Ti3Mo3PdAl [R3, no. 146] by PBEsol -> electronic density of states near the Fermi level (within about 0.2 eV) 1.062 states/eV per atom, isotropic shear modulus μ (Hill approximation) 84.39 GPa, Young's modulus (Voigt–Reuss–Hill average) 220.5 GPa, stiffness matrix element C11 299.0 GPa, stiffness matrix element C12 135.6 GPa, stiffness matrix element C13 139.3 GPa
Y2IrAgC [P4/mmm, no. 123] by LDA -> electronic density of states near the Fermi level (within about 0.2 eV) 0.317 states/eV per atom
Ti2HfNbC4 [P4mm, no. 99], at the lattice parameters of Ti2TaNbC4 by r2SCAN -> electronic density of states near the Fermi level (within about 0.2 eV) 0.222 states/eV per atom
NiCoO2 [R-3m, no. 166], under biaxial strain of +2.4% in the (0001) plane by HSE06 -> electronic density of states near the Fermi level (within about 0.2 eV) 0.087 states/eV per atom, E_strain 12.49 meV/atom, mean in-plane stress σ_∥ (positive = tensile) 8.537 GPa
WPt3 [P4/mmm, no. 123] by r2SCAN -> electronic density of states near the Fermi level (within about 0.2 eV) 0.653 states/eV per atom, average band velocity magnitude at E_F 6.117 10⁵ m/s, isotropic shear modulus μ (Hill approximation) 104.3 GPa, Young's modulus (Voigt–Reuss–Hill average) 278.6 GPa, stiffness matrix element C11 488.9 GPa, stiffness matrix element C12 140.8 GPa
TaNbCSn [P-3m1, no. 164], at the lattice parameters of VNbCSn by OFR2 -> electronic density of states near the Fermi level (within about 0.2 eV) 0.393 states/eV per atom
TaPt3 [Pm-3m, no. 221], at the lattice parameters of TaRu3 by HSE06 -> electronic density of states near the Fermi level (within about 0.2 eV) 0.908 states/eV per atom, average band velocity magnitude at E_F 3.402 10⁵ m/s
Pb3InO [Pm-3m, no. 221] by r2SCAN -> electronic density of states near the Fermi level (within about 0.2 eV) 0.325 states/eV per atom